DFT results

bare TiN(100), reaction [C4H9S]* + InMe3 → Me* + [C4H9S]InMe2 (InMe3 = trimethylindium) at a full inhibitor layer of butanethiol (bound by BuSH → C4H9S* + ½ H2; 5.6 per nm²), less one molecule per cell,, 1.78 nm² cell by rev-vdW-DF2//r2SCAN+rVV10 (remark: not checked against measurements; from a constrained structure, not a true saddle; the products lie above the transition state; the reference layer relaxed to a lower form; the top may be a constrained point on the way into the layer) => ΔE‡ relative to the separated reactants 0.21 eV
(0001) surface of wurtzite CoO bearing 5.7 bridging OH groups per square nanometre, representing cobalt native oxide, reaction SiMe2(NMe2)2 → SiMe2(NMe2)* + NMe2* (SiMe2(NMe2)2 = bis(dimethylamino)dimethylsilane), slab cell with a surface area of 1.40 nm² by rev-vdW-DF2//r2SCAN+rVV10 (remark: r2SCAN+rVV10 missed its lab check on barriers; this method nearly closes the oxide's gap) => ΔE‡ relative to the separated reactants -0.02 eV
bare Pt(111), reaction Ru(tmm)(CO)3 → Ru(tmm)(CO)2* + CO* (Ru(tmm)(CO)3 = tricarbonyl(trimethylenemethane)ruthenium) at a full inhibitor layer of acetic acid (bound by AcOH → C2H3O2* + ½ H2; 7.2 per nm²), less one molecule per cell,, 1.67 nm² cell by rev-vdW-DF2//r2SCAN+rVV10 (remark: not checked against measurements; a higher saddle may lie on the way; a surface atom is drawn up, over an unknown barrier; from a constrained structure, not a true saddle; includes a rearrangement of the surface; the inhibitors move aside, over an unknown barrier; the top is only an upper limit; the top may be a constrained point on the way into the layer) => ΔE‡ relative to the separated reactants 2.45 eV, ΔE_TS, inhibited minus uninhibited surface, each at its best site 5.45 eV
hydroxylated monoclinic ZrO2 (-111) surface with a bridging OH density of 4.5 nm⁻², reaction O-H* + MoO2(acac)2 → O-MoO2(acac)* + Hacac (MoO2(acac)2 = bis(acetylacetonato)dioxomolybdenum), slab cell with a surface area of 1.33 nm² by r2SCAN+rVV10 (remark: this method missed its lab check on barriers) => ΔE‡ relative to the separated reactants -1.19 eV
clean (111) surface of copper, reaction RuO4 → RuO3* + O* at a full inhibitor layer of octylphosphonic acid (bound by OctPO3H2 → PC8H18O3* + ½ H2; 5.4 per nm²), slab cell with a surface area of 1.48 nm² by optB88-vdW//r2SCAN+rVV10 (remark: not checked against measurements; a higher saddle may lie on the way; the inhibitors move aside, over an unknown barrier) => ΔE‡ relative to the separated reactants 1.85 eV, activation energy E_a referenced to the adsorbed state 2.29 eV, ΔE_TS, inhibited minus uninhibited surface, each at its best site 3.74 eV
disordered RuO2 layer on Ru(0001), with 3.8 OH per nm² (a model of ruthenium's native oxide), reaction AlMe2(OiPr) → C5H12AlO* + H* (by C-H scission; AlMe2(OiPr) = isopropoxodimethylaluminium), 1.57 nm² cell by optB88-vdW//r2SCAN+rVV10 (remark: r2SCAN+rVV10 missed its lab check on barriers; a structure isn't fully relaxed; its electronic state is in doubt; one patch of a glass that a learned potential made; other bonds change too; the reference surface relaxed to a lower form) => ΔE‡ relative to the separated reactants -0.89 eV
a-HfO2 (6.7 OH/nm²), reaction O-[C6H15Si]* + Hf(NMe2)4 → O-Hf(NMe2)3* + [C6H15Si]NMe2 (Hf(NMe2)4 = tetrakis(dimethylamido)hafnium) at a full inhibitor layer of butyl(dimethylamino)dimethylsilane (bound by SiMe2(nBu)(NMe2) + H* → SiC6H15* + C2H7N; 2.5 per nm²), slab cell with a surface area of 1.19 nm² by ωB97M-V//r2SCAN+rVV10 (remark: not checked against measurements; from a constrained structure, not a true saddle; one patch of a glass that a learned potential made) => ΔE‡ relative to the separated reactants 3.12 eV, activation energy E_a referenced to the adsorbed state 3.96 eV
bare Ru(0001), reaction CoCp2 → C10H9Co* + H* (by C-H scission; CoCp2 = bis(cyclopentadienyl)cobalt) at a full inhibitor layer of butanethiol (bound by BuSH → C4H9S* + ½ H2; 5.7 per nm²), 1.57 nm² cell by r2SCAN+rVV10 (remark: not checked against measurements; a structure isn't fully relaxed; from a constrained structure, not a true saddle; the inhibitors move aside, over an unknown barrier) => ΔE‡ relative to the separated reactants 4.18 eV, activation energy E_a referenced to the adsorbed state 4.71 eV, ΔE_TS, inhibited minus uninhibited surface, each at its best site 5.79 eV
pristine cubic TaN(100), distorted, reaction HfCpCl3 → C5H4Cl3Hf* + H* (by C-H scission, on the surface's metal atoms; HfCpCl3 = trichloro(cyclopentadienyl)hafnium), slab cell with a surface area of 1.54 nm² by r2SCAN+rVV10 (remark: this method missed its lab check on barriers; a structure isn't fully relaxed; the ideal slab's distortion is peculiar to this cell) => ΔE‡ relative to the separated reactants -2.50 eV
wurtzite ZnO(0001) surface hydroxylated with 5.6 OH/nm² at bridging sites, reaction O-[C3H9Si]* + MoCl5 → O-MoCl4* + [C3H9Si]Cl at a full inhibitor layer of (dimethylamino)trimethylsilane (bound by SiMe3(NMe2) + H* → SiC3H9* + C2H7N; 2.8 per nm²), slab cell with a surface area of 1.44 nm² by optB88-vdW//r2SCAN+rVV10 (remark: not checked against measurements; a surface atom is drawn up, over an unknown barrier; may be too low, as electrons probably enter the slab's coarsely sampled conduction band; other bonds change too; the polar slab has an unscreened field; the top may be a constrained point on the way into the layer) => ΔE‡ relative to the separated reactants 1.00 eV
hydroxylated (0001) face of hexagonal La2O3 at an areal OH density of 10.0 nm⁻², reaction Ru(tmm)(CO)3 → Ru(tmm)(CO)2* + CO (Ru(tmm)(CO)3 = tricarbonyl(trimethylenemethane)ruthenium) at a full inhibitor layer of butanethiol (bound by BuSH + OH* → C4H9S* + H2O; 5.8 per nm²), slab cell with a surface area of 1.20 nm² by rev-vdW-DF2//r2SCAN+rVV10 (remark: not checked against measurements; from a constrained structure, not a true saddle; the slab has a lower form; the surface has many forms, and lower ones may exist) => ΔE‡ relative to the separated reactants 8.15 eV, activation energy E_a referenced to the adsorbed state 8.42 eV, ΔE_TS, inhibited minus uninhibited surface, each at its best site 7.14 eV
clean (110) surface of tungsten, reaction Hf(NEtMe)4 → Hf(NEtMe)3* + NEtMe* (Hf(NEtMe)4 = tetrakis(ethylmethylamido)hafnium) at a full inhibitor layer of butanethiol (bound by BuSH → C4H9S* + ½ H2; 6.1 per nm²), less one molecule per cell,, slab cell with a surface area of 1.48 nm² by r2SCAN+rVV10 (remark: not checked against measurements; from a constrained structure, not a true saddle; the reference layer relaxed to a lower form) => ΔE‡ relative to the separated reactants 6.47 eV, activation energy E_a referenced to the adsorbed state 7.19 eV, ΔE_TS, inhibited minus uninhibited surface, each at its best site 9.74 eV